Simulation summary

bare (110) face of tungsten, reaction [C2H5O]* + HfI4 → I* + [C2H5O]HfI3 at a full inhibitor layer of ethanol (bound by EtOH → C2H5O* + ½ H2; 6.7 per nm²), supercell area 1.48 nm², p_gas = 10 Pa by transition-state theory on optB88-vdW//r2SCAN+rVV10 (remark: not checked against measurements; a lower path may exist; from a constrained structure, not a true saddle; the separated products may be too high; with estimated vibrations) → log10 of the net rate per site in s⁻¹ at 150 °C, for this reaction in the absence of competing ones -4.6, log10 of the net rate per site in s⁻¹ at 250 °C, for this reaction in the absence of competing ones -4.1, log10 of the net rate per site in s⁻¹ at 350 °C, for this reaction in the absence of competing ones -3.7
bare Ru(0001), reaction Hf(NMe2)4 → Hf(NMe2)3* + NMe2* (Hf(NMe2)4 = tetrakis(dimethylamido)hafnium) at a full inhibitor layer of isopropanol (bound by iPrOH → C3H7O* + ½ H2; 3.8 per nm²), less one molecule per cell,, 1.57 nm² cell, gas at 10 Pa by transition-state theory on optB88-vdW//r2SCAN+rVV10 (remark: not checked against measurements; no saddle was found; the inhibitors move aside, over an unknown barrier; the product can fall back, so it assumes a further step that takes 1 s; the products lie above the transition state; with estimated vibrations) → log10 of the net rate per site in s⁻¹ at 150 °C, for this reaction in the absence of competing ones -21.7, log10 of the net rate per site in s⁻¹ at 250 °C, for this reaction in the absence of competing ones -21.4, log10 of the net rate per site in s⁻¹ at 350 °C, for this reaction in the absence of competing ones -21.1